Crystal & Space group & System & Method & Result \\
\hline
Ni4SiGe3 & Pm & +1% biaxial strain in the (001) plane & PET-MAD-S 1.6 (machine-learned potential) & strain energy 1.613 meV atom⁻¹; average in-plane normal stress (+ tensile, − compressive) 1.952 GPa \\
ordered In$_{0.5}$Ga$_{0.5}$P$_{0.25}$Sb$_{0.75}$ & R3m & - & GGA-PBEsol & V/N 29.2 Å³ per atom \\